DFT results

According to rev-vdW-DF2//r2SCAN+rVV10, the reaction MoCl5 → MoCl4* + Cl* at a full inhibitor layer of aniline (bound by aniline → C6H6N* + H*; 1.4 per nm²) on dried amorphous SiO2, with strained, exposed Si and 1.4 free OH per nm² (1.45 nm² cell) (remark: not checked against measurements; one patch of a glass that a learned potential made; the slab has a lower form) has a transition-state energy (relative to the separated reactants) of 0.44 eV, an activation barrier (from the adsorbed state) of 1.40 eV and a reaction energy (from the separated reactants to the adsorbed products) of -0.70 eV.
At the optB88-vdW//r2SCAN+rVV10 level, the reaction HfCpCl3 → Hf(C5H5)Cl2* + Cl* (HfCpCl3 = trichloro(cyclopentadienyl)hafnium) at a full inhibitor layer of bis(dimethylamino)dimethylsilane (bound by SiMe2(NMe2)2 → SiC6H17N2* + ½ H2; 1.9 per nm²) on bare (0001) face of ruthenium (1.57 nm² cell) (remark: not checked against measurements; the inhibitors move aside, over an unknown barrier; the top may be a constrained point on the way into the layer) shows a transition-state energy (relative to the separated reactants) of 0.59 eV and a shift of the transition-state energy by the inhibitor (inhibited less uninhibited surface, each at its best site) of 2.88 eV.
According to r2SCAN+rVV10, the reaction MoCl5 → MoCl4* + Cl* at a full inhibitor layer of trimethylamine (bound by NMe3 → C3H8N* + ½ H2; 3.4 per nm²) on bare W(110) (1.48 nm² cell) (remark: not checked against measurements) has a transition-state energy (relative to the separated reactants) of -3.48 eV, an activation barrier (from the adsorbed state) of 0.27 eV, a shift of the transition-state energy by the inhibitor (inhibited less uninhibited surface, each at its best site) of 3.28 eV and a reaction energy (from the separated reactants to the adsorbed products) of -3.55 eV.